First-principles data

crystal	system	method	remark	result
bare Mo(110) surface	surface Mo atom (bonded to 10 Mo, and to 2 C of the adsorbate; level with the adsorbate-free surface's top heavy atom) beside intact adsorbed (2,4-dimethylpentadienyl)(ethylcyclopentadienyl)ruthenium, at a coverage of 0.89/nm²	r2SCAN ΔSCF on r2SCAN+rVV10 geometries	its lab check passed, but had no case like this; partly dissociated, with a bond stretched by over 18%	Mo 3d5/2 core-level binding energy relative to EF (calibrated against one experimental peak) 227.60 eV; Mo 3d5/2 binding energy shift relative to the substrate peak -0.29 eV; Mo 3d5/2 CLS in the initial-state approximation, relative to the substrate peak -0.29 eV; final-state relaxation term in BE(Mo 3d5/2) − BE(substrate Mo 3d5/2) 0.00 eV
a-SiO₂ with OH coverage of 4.1 nm⁻²	Mo atom (in Cl3Mo; bonded to 3 Cl, and to 2 O of the surface) of the adsorbed product of the step O-H* + O-MoCl4* → (O)2MoCl3* + HCl (earlier: MoCl5 binds at O-H and loses Cl as HCl), at a coverage of 0.69/nm²	r2SCAN ΔSCF on r2SCAN+rVV10 geometries	its lab check passed, but had no case like this; one small patch, and a learned potential made the glass; the surface is metastable, as it has a lower form; its calibration, in a metal, may not carry over; the product may have lower forms; less sure, as electrons probably drifted into a level that the hole pulls down; about the mean of a spin-split line; functionals disagree widely; less sure for a transition metal in a compound	Mo 3d5/2 binding energy (referenced to the vacuum level of the adsorbate-free surface, calibrated to one measured line) 238.71 eV
a-Al₂O₃ with OH coverage of 7.2 nm⁻²	Mo atom (in C12H31MoN4; bonded to 4 N, and to O of the surface) of reacted Mo(NtBu)2(NMe2)2 (turned into C12H31MoN4 (with H from the slab, on O)), at a coverage of 0.45/nm²	PBEsol ΔSCF on r2SCAN+rVV10 geometries	its lab check passed, but had no case like this; one small patch, and a learned potential made the glass; the surface is metastable, as it has a lower form; its calibration, in a metal, may not carry over; other products may be lower; less sure for a transition metal in a compound	Mo 3d5/2 binding energy (referenced to the vacuum level of the adsorbate-free surface, calibrated to one measured line) 235.57 eV
bare Al(111)	Mo atom (bonded to 6 F) of intact adsorbed MoF6, coverage 0.91 per nm²	PBEsol ΔSCF on r2SCAN+rVV10 geometries	its lab check passed, but had no case like this; its calibration, in a metal, may not carry over; at best metastable, as a reacted form is lower; about the mean of a spin-split line; less sure for a transition metal in a compound	Mo 3d5/2 core-level binding energy relative to EF (calibrated against one experimental peak) 229.34 eV